[RPBE//r2SCAN+rVV10] fluorinated rutile SnO2(110), with 9.3 F per nm², reaction Sn* + 4 F* + 3 SiH4(g) → Sn vacancy + SnH3F(g) + 3 SiH3F(g) at a top Sn atom (originally bonded to 5 O and 1 F), 1.29 nm² cell (remark: r2SCAN+rVV10 missed its lab check on which materials etch; sensitive to the slab's thickness): energy change of the overall reaction per etched atom = 0.56 eV
[ωB97M-V//r2SCAN+rVV10] ZnF2(110), reaction Zn* + 2 F* + 2 Hacac(g) → Zn vacancy + Zn(acac)2(g) + 2 HF(g) at a top Zn atom (originally bonded to 5 F), 1.65 nm² cell (remark: r2SCAN+rVV10 missed its lab check on which materials etch): energy change of the overall reaction per etched atom = 2.69 eV
[RPBE//r2SCAN+rVV10] GaF3(01-12) (6-fold coordinated site), reaction Ga* + 3 F* + 3 Al(CH3)3(g) → Ga vacancy + Ga(CH3)3(g) + 3 AlF(CH3)2(g) at a top Ga atom (originally bonded to 6 F), 2.01 nm² cell (remark: r2SCAN+rVV10 missed its lab check on which materials etch): energy change of the overall reaction per etched atom = -1.25 eV
[RPBE//r2SCAN+rVV10] LaF3(0001), reaction La* + 3 F* + CH3COOH(g) → La vacancy + LaF2(CH3COO)(g) + HF(g) at a top La atom (originally bonded to 9 F), 1.33 nm² cell (remark: r2SCAN+rVV10 missed its lab check on which materials etch): energy change of the overall reaction per etched atom = 3.00 eV
[ωB97M-V//r2SCAN+rVV10] amorphous AlF3 (a-AlF3), reaction Al* + 3 F* + 2 Sn(acac)2(g) → Al vacancy + AlF(acac)2(g) + 2 SnF(acac)(g) at a top Al atom (originally bonded to 5 F), 1.39 nm² cell (remark: r2SCAN+rVV10 missed its lab check on which materials etch; one site of one small amorphous model): energy change of the overall reaction per etched atom = 2.72 eV
[HSE06-D3(BJ)//r2SCAN+rVV10] HfF4(100) with an extra HfF4 formula unit, reaction Hf* + 4 F* + 4 SiCl4(g) → HfCl4(g) + 4 SiFCl3(g) at the added Hf atom (originally bonded to 6 F), 1.52 nm² cell (remark: r2SCAN+rVV10 missed its lab check on which materials etch): energy change of the overall reaction per etched atom = 0.45 eV
[HSE06-D3(BJ)//r2SCAN+rVV10] fluorinated wurtzite ZnO(10-10) with 11.9 F/nm², reaction Zn* + 2 F* + Si(CH3)3(OCH3)(g) → Zn vacancy + ZnF(OCH3)(g) + SiF(CH3)3(g) at a top Zn atom (originally bonded to 4 F and 1 O), 1.34 nm² cell (remark: r2SCAN+rVV10 missed its lab check on which materials etch; the surface is metastable, as it has a lower form): energy change of the overall reaction per etched atom = 2.45 eV
[rev-vdW-DF2//r2SCAN+rVV10] F-covered monoclinic ZrO2(-111), 18.0 F atoms/nm², reaction Zr* + 4 F* + THF(g) → Zr vacancy + ZrF4(THF)(g) at a top Zr atom (originally bonded to already come out onto the surface, 6.4 Å from its site, and has 6 F), in a rebuilt form of the surface, 1.33 nm² cell (remark: not checked against measurements; the surface has many rebuilt forms, and lower ones may exist; the surface is metastable, as it has a lower form): energy change of the overall reaction per etched atom = 1.12 eV
[ωB97M-V//r2SCAN+rVV10] HfF4(100), reaction Hf* + 4 F* + 2 Hacnac(g) → Hf vacancy + HfF2(acnac)2(g) + 2 HF(g) (acnac = 4-iminopent-2-en-2-olate) at a top Hf atom (originally bonded to 6 F), 1.52 nm² cell (remark: r2SCAN+rVV10 missed its lab check on which materials etch): energy change of the overall reaction per etched atom = 3.30 eV
[ωB97M-V//r2SCAN+rVV10] F-covered monoclinic HfO2(-111), 18.3 F atoms/nm², reaction Hf* + 4 F* + 3 HBr(g) → Hf vacancy + HfFBr3(g) + 3 HF(g) at a top Hf atom (originally bonded to already come out onto the surface, 6.3 Å from its site, and has 6 F), in a rebuilt form of the surface, 1.31 nm² cell (remark: r2SCAN+rVV10 missed its lab check on which materials etch; the surface has many rebuilt forms, and lower ones may exist; the surface is metastable, as it has a lower form): energy change of the overall reaction per etched atom = 3.51 eV
[HSE06-D3(BJ)//r2SCAN+rVV10] SnF4(001), reaction Sn* + 4 F* + 2 Hacac(g) → Sn vacancy + SnF2(acac)2(g) + 2 HF(g) at a top Sn atom (originally bonded to 6 F), 1.65 nm² cell (remark: r2SCAN+rVV10 missed its lab check on which materials etch): energy change of the overall reaction per etched atom = 3.11 eV
[RPBE//r2SCAN+rVV10] InF3(01-12), reaction In* + 3 F* + 2 SiH4(g) → In vacancy + InH2F(g) + 2 SiH3F(g) at a top In atom (originally bonded to 6 F), 1.17 nm² cell (remark: r2SCAN+rVV10 missed its lab check on which materials etch): energy change of the overall reaction per etched atom = 1.85 eV
[HSE06-D3(BJ)//r2SCAN+rVV10] fluorinated monoclinic HfO2(-111), with 18.3 F per nm², reaction Hf* + 4 F* + 2 Hdmae(g) → Hf vacancy + HfF2(dmae)2(g) + 2 HF(g) (dmae = 2-dimethylaminoethoxide) at a top Hf atom (originally bonded to already come out onto the surface, 6.3 Å from its site, and has 6 F), in a rebuilt form of the surface, 1.31 nm² cell (remark: r2SCAN+rVV10 missed its lab check on which materials etch; the last uptake includes an O atom's return to its site; the surface has many rebuilt forms, and lower ones may exist; the surface is metastable, as it has a lower form): energy change of the overall reaction per etched atom = 2.36 eV
[RPBE//r2SCAN+rVV10] Co(0001) carrying one adatom, reaction Co* + 2 HCl(g) + NH3(g) → CoCl2(NH3)(g) + H2(g) at the added Co atom (originally bonded to 3 Co), 1.31 nm² cell (remark: not checked against measurements): energy change of the overall reaction per etched atom = -0.84 eV
[r2SCAN+rVV10] amorphous HfOF2 (a-HfOF2), reaction Hf* + 4 F* + 3 Hhfac(g) → Hf vacancy + HfF(hfac)3(g) + 3 HF(g) at a top Hf atom (originally bonded to 6 F), 1.39 nm² cell (remark: this method missed its lab check on which materials etch; one site of one small amorphous model): energy change of the overall reaction per etched atom = 2.35 eV
[ωB97M-V//r2SCAN+rVV10] bulk crystalline NiCl2 [R-3m], etch reaction NiCl2(s) + 2 HNMe2(g) → Ni(NMe2)2(g) + 2 HCl(g) (remark: only r2SCAN+rVV10 has a lab check's verdict; its electronic state is in doubt): energy change of the overall reaction per etched atom = 4.76 eV
[r2SCAN+rVV10] anatase TiO2(101) fluorinated to 10.3 F per nm², reaction Ti* + 4 F* + 3 HCl(g) → Ti vacancy + TiFCl3(g) + 3 HF(g) at a top Ti atom (originally bonded to 4 O and 2 F), 1.16 nm² cell (remark: this method missed its lab check on which materials etch): energy change of the overall reaction per etched atom = 4.27 eV
[HSE06-D3(BJ)//r2SCAN+rVV10] fluorinated bixbyite In2O3(111), with 3.4 F per nm², reaction In* + 3 F* + CH3OH(g) → In vacancy + InF2(OCH3)(g) + HF(g) at a top In atom (originally bonded to 3 O and 3 F), 1.78 nm² cell (remark: r2SCAN+rVV10 missed its lab check on which materials etch): energy change of the overall reaction per etched atom = 6.45 eV
[HSE06-D3(BJ)//r2SCAN+rVV10] YF3(010), reaction Y* + 3 F* + Si(CH3)3(OCH3)(g) → Y vacancy + YF2(OCH3)(g) + SiF(CH3)3(g) at a top Y atom (originally bonded to 8 F), 1.66 nm² cell (remark: r2SCAN+rVV10 missed its lab check on which materials etch): energy change of the overall reaction per etched atom = 5.98 eV
[r2SCAN+rVV10] a-Al2O3 with 7.2 F/nm², reaction Al* + 3 F* + 2 C2H6(g) → Al vacancy + AlF(C2H5)2(g) + 2 HF(g) at a top Al atom (originally bonded to 2 O and 2 F), 1.11 nm² cell (remark: this method missed its lab check on which materials etch; one patch of a glass that a learned potential made; the surface is metastable, as it has a lower form): energy change of the overall reaction per etched atom = 7.33 eV
[HSE06-D3(BJ)//r2SCAN+rVV10] amorphous AlOF (a-AlOF), reaction Al* + 3 F* + PMe3(g) → Al vacancy + AlF3(PMe3)(g) at a top Al atom (originally bonded to 4 F and 2 O), in a rebuilt form of the surface, 1.39 nm² cell (remark: not checked against measurements; one site of one small amorphous model): energy change of the overall reaction per etched atom = 3.61 eV
[rev-vdW-DF2//r2SCAN+rVV10] clean β-Ga2O3(010), reaction Ga* + 3 HCl(g) + CO(g) → Ga vacancy holding 3 H + GaCl3(CO)(g) at a top Ga atom (originally bonded to 3 O), 1.37 nm² cell (remark: not checked against measurements; the surface is metastable, as it has a lower form): energy change of the overall reaction per etched atom = -4.03 eV
[rev-vdW-DF2//r2SCAN+rVV10] LiF(100), reaction Li* + F* + CO(g) → Li vacancy + LiF(CO)(g) at a top Li atom (originally bonded to 5 F), 1.18 nm² cell (remark: not checked against measurements): energy change of the overall reaction per etched atom = 3.42 eV
[HSE06-D3(BJ)//r2SCAN+rVV10] bulk crystalline MnCl2 [R-3m], etch reaction MnCl2(s) + Hacac(g) → MnCl(acac)(g) + HCl(g) (remark: only r2SCAN+rVV10 has a lab check's verdict): energy change of the overall reaction per etched atom = 2.28 eV